optB88-vdW run on Pt3S2Se4 (C2/m), -2.4% biaxial strain in the (001) plane (remark: doubtful: it relaxed to a cell whose proportions differ from the given one's by over 8%) finished: E(ε) − E(0) = 12.71 meV per atom, half-trace of the in-plane stress tensor (compression negative) = -3.984 GPa
DFT (PBEsol) run on Se (Pmma), +0.75% biaxial strain in the (010) plane (remark: doubtful) finished: E(ε) − E(0) = 0.907 meV per atom
DFT-LDA run on Si2GeO6 (C222), +2% biaxial strain in the (001) plane finished: E(ε) − E(0) = 3.767 meV per atom, half-trace of the in-plane stress tensor (compression negative) = 2.254 GPa
SevenNet-0 (machine-learned potential) run on monoclinic In3Ga3As5Sb (Pm, no. 6), strained +0.75% in shear between [001] and [010] finished: E(ε) − E(0) = 0.083 meV per atom, shear stress component = 0.127 GPa
Tersoff (force field) run on monoclinic ordered Si0.5Ge0.5 (Pm, no. 6), -2% axial strain in the [001] direction finished: E(ε) − E(0) = 3.838 meV per atom, uniaxial stress (tension positive) = -2.861 GPa
DFT (PBEsol) run on trigonal Si3Ge2Sn (P3m1, no. 156), (0001) biaxial strain, ε = +2.4% finished: E(ε) − E(0) = 12.73 meV per atom, half-trace of the in-plane stress tensor (compression negative) = 3.511 GPa
PBE+D3(BJ) run on monoclinic ordered In0.25Ga0.75As (Cm, no. 8), (100) biaxial strain, ε_∥ = +1.6%, ε_⊥ = 0 finished: E(ε) − E(0) = 5.856 meV per atom, half-trace of the in-plane stress tensor (compression negative) = 2.264 GPa
r2SCAN meta-GGA run on monoclinic SnMgSiGeN4 (Cm, no. 8), (001) biaxial strain, ε = +2% finished: E(ε) − E(0) = 7.727 meV per atom, half-trace of the in-plane stress tensor (compression negative) = 5.062 GPa